SrCu<sub>3</sub>Pd<sub>4</sub>O<sub>12</sub> (space group Im-3) was studied in DFT (r2SCAN), where its mean Cu spin magnetic moment including the spin polarization it induces equals 0.91 μ_B.
Within DFT (r2SCAN), MgGa<sub>3</sub> (space group I4/mmm) (remark: metallic, and in good metals electrons carry most of the heat) is found to have an electronic thermal conductivity κ<sub>e</sub> at 300 K estimated using the Wiedemann-Franz law of 58 W/m-K, a B/G ratio of 3.48, a longitudinal acoustic velocity of 3.84 km/s, a transverse wave speed c<sub>T</sub> of 1.75 km/s, an average elastic wave velocity v<sub>m</sub> of 1.97 km/s, a Debye temperature of 225 K and a minimum lattice contribution to the thermal conductivity of 0.60 W/m-K.
Sr<sub>2</sub>CaAg<sub>2</sub> (space group P4/mbm) was studied in DFT (r2SCAN), where its plasma energy ħω_p equals 3.12 eV, its r.m.s. Fermi speed equals 3.90 ×10⁵ m/s, its bulk resistivity × electron mean free path equals 21.8 ×10⁻¹⁶ Ω m², its plasma frequency along the direction where it is lowest equals 3.05 eV, its maximum plasma energy ħω_p equals 3.15 eV and its ρλ product along the best axis equals 20.6 ×10⁻¹⁶ Ω m².
Within DFT (r2SCAN), Y<sub>5</sub>Al<sub>2</sub>Se<sub>2</sub> (space group Cmce) is found to have a net spin moment of 0.3 μB/atom.
Within r2SCAN+rVV10 shifted to the HSE06 gap, Rb<sub>2</sub>Hg<sub>3</sub>Te<sub>4</sub> (space group Pbcn) is found to have a zero-frequency electronic refractive index of 2.77, a high-frequency dielectric constant of 7.69, a refractive index at 589 nm of 3.46, a long-wavelength birefringence of 0.275, a refractive-index anisotropy at 589 nm of 0.404 and a direct optical absorption onset E<sub>onset</sub> at 1 μm⁻¹ of 1.95 eV.
Na<sub>7</sub>O<sub>2</sub>I<sub>2</sub>Cl (space group I4/mmm) was studied in DFT (r2SCAN), where its E<sub>form</sub> equals -1.5 eV per atom.
BaSr<sub>2</sub>Al<sub>2</sub>Sb<sub>4</sub> (space group C2/m) was studied in r2SCAN+rVV10, where its solar absorptance α<sub>s</sub> (opaque) equals 61 %, its visible light transmittance of a 10 nm film equals 37 %, its hyperbolic spectral bandwidth Δ(ħω) equals 0.00 eV and its interband ε<sub>2</sub> averaged over 800–2500 nm equals 4.3.
Hg2AsF3 (space group P-1) was studied in r2SCAN+rVV10, where its calculated bandgap equals 0.8 eV.